DFT results

BaPt2CuGa4 [R-3m], neutral interstitial O, periodic cell with 32 atoms
functional: DFT (LDA)
DOS within ~0.4 eV of E_F: 0.394 states/eV per atom

Ba2IrO4 [I4/mmm], Lu at the Ba position, substituted fraction x = 1/10
functional: DFT-HSE06
DOS within ~0.4 eV of E_F: 0.305 states/eV per atom

Cs2ZnF5 [P4/mmm]
functional: DFT-HSE06
remark: doubtful: the average over energy may be far from the value at the Fermi level itself, and can even change the other way
DOS within ~0.4 eV of E_F: 0.424 states/eV per atom

Ba2HfMoO6 [Fm-3m], neutral Ba vacancy, 40-atom cell
functional: optB88-vdW
DOS within ~0.4 eV of E_F: 0.455 states/eV per atom
net spin magnetization integrated over the cell: 0.001 μB
highest spin magnetic moment among all atomic sites: 0.000 μB

In3N2P [Cmc2_1], Cd at the In position (site 3 of 3), substituted fraction x = 1/12
functional: DFT (LDA)
DOS within ~0.4 eV of E_F: 0.126 states/eV per atom

potassium copper fluoride [Pm-3m], neutral Cu vacancy, periodic cell with 40 atoms
functional: MS-PBEl
DOS within ~0.4 eV of E_F: 0.306 states/eV per atom

Ca2Zn3GaGe4 [C222]
functional: optB88-vdW
DOS within ~0.4 eV of E_F: 0.264 states/eV per atom

Zr3InN2 [P6_3/mmc], O at the N position, substituted fraction x = 1/12
functional: DFT-HSE06
DOS within ~0.4 eV of E_F: 0.350 states/eV per atom

Chevrel-phase YMo6S8
functional: HSE03
DOS within ~0.4 eV of E_F: 0.324 states/eV per atom

CaYB2O6 [R-3], C at the B position, substituted fraction x = 1/8
functional: DFT-PBEsol
DOS within ~0.4 eV of E_F: 0.470 states/eV per atom

Mg2WPd9 [P4/mmm], Hg substituting for Mg, 1 in 8
functional: DFT-r2SCAN
DOS within ~0.4 eV of E_F: 0.610 states/eV per atom

YbHg2 [P6/mmm], Sc at the Yb position, substituted fraction x = 1/12
functional: DFT-r2SCAN
remark: doubtful: the average over energy may be far from the value at the Fermi level itself, and can even change the other way
DOS within ~0.4 eV of E_F: 3.545 states/eV per atom

HfVS4 [P-3m1]
functional: DFT (LDA)
DOS within ~0.4 eV of E_F: 0.445 states/eV per atom
degree of spin polarisation around E_F: 65.63 %
highest spin magnetic moment among all atomic sites: 1.151 μB

Fe2GaAl [Pm-3m], Cu at the Ga position (site 1 of 2), substituted fraction x = 1/8
functional: DFT-r2SCAN
DOS within ~0.4 eV of E_F: 0.960 states/eV per atom
degree of spin polarisation around E_F: -67.24 %
net spin magnetization integrated over the cell: 35.92 μB
highest spin magnetic moment among all atomic sites: 2.604 μB

Hf5TaC2 [P3m1], neutral C vacancy (next to 6 Hf), periodic cell with 32 atoms
functional: DFT-PBEsol
DOS within ~0.4 eV of E_F: 0.821 states/eV per atom

MnPt8 [I4/mmm], neutral Mn on the Pt site (next to 1 Mn and 11 Pt), periodic cell with 27 atoms
functional: BEEF-vdW
DOS within ~0.4 eV of E_F: 1.090 states/eV per atom
degree of spin polarisation around E_F: 24.69 %
highest spin magnetic moment among all atomic sites: 3.791 μB

IrIn8O8 [I4/mmm], Ge at the In position (site 2 of 2), substituted fraction x = 1/16
functional: DFT-HSE06
DOS within ~0.4 eV of E_F: 0.169 states/eV per atom
degree of spin polarisation around E_F: -18.46 %
net spin magnetization integrated over the cell: 1 μB
highest spin magnetic moment among all atomic sites: 0.063 μB

SrCa3Au4 [P4/mmm]
functional: rMS-RPBEl
DOS within ~0.4 eV of E_F: 0.606 states/eV per atom

HfZrV4 [F-43m]
functional: DFT (LDA)
DOS within ~0.4 eV of E_F: 1.902 states/eV per atom

V3Ni [Pm-3n]
functional: SOGGA
DOS within ~0.4 eV of E_F: 1.317 states/eV per atom

PdTa2Te6 [C2/m], neutral Ta vacancy, periodic cell with 27 atoms
functional: DFT-HSE06
DOS within ~0.4 eV of E_F: 0.297 states/eV per atom

Zr3O [P6_322], Cr at the Zr position, substituted fraction x = 1/18
functional: r²SCAN+rVV10
DOS within ~0.4 eV of E_F: 0.632 states/eV per atom
degree of spin polarisation around E_F: 5.07 %
net spin magnetization integrated over the cell: 2.786 μB
highest spin magnetic moment among all atomic sites: 3.424 μB

Sr2NiSi3 [Pmm2], Cu substituting for Ni, 1 in 4
functional: vdW-DF3-opt2
DOS within ~0.4 eV of E_F: 0.404 states/eV per atom

NbNi9Si2 [P4/mmm], Ag at the Ni position (site 1 of 4), substituted fraction x = 1/36
functional: DFT-r2SCAN
DOS within ~0.4 eV of E_F: 0.569 states/eV per atom